SrGa2 (P6/mmm) | GGA-PBEsol | formation energy -0.5 eV/atom